Ruddlesden-Popper Ba2PbO4 (I4/mmm) by the study of doping limits (r²SCAN+rVV10, against HSE06's band edges) → p-type doping limit above the valence-band top 0.86 eV, n-type doping limit below the conduction-band bottom -0.67 eV
Ga4Sb3As (Pmn2_1) by the study of doping limits (r²SCAN+rVV10, against HSE06's band edges) → p-type doping limit above the valence-band top -1.03 eV, n-type doping limit below the conduction-band bottom -0.18 eV
CsYTe2 (R-3m) by the study of doping limits (r²SCAN, against HSE06's band edges) → p-type doping limit above the valence-band top -0.50 eV, n-type doping limit below the conduction-band bottom -0.80 eV, higher doping limit -0.50 eV
NbBO4 (I4_1/amd) by the study of doping limits (r²SCAN, against HSE06's band edges) → p-type doping limit above the valence-band top 0.99 eV, n-type doping limit below the conduction-band bottom -0.74 eV